PBEsol run on monoclinic hafnium vanadium oxide HfV2O6 in C2, #5 finished: net magnetic moment μ = 0.2 μB/atom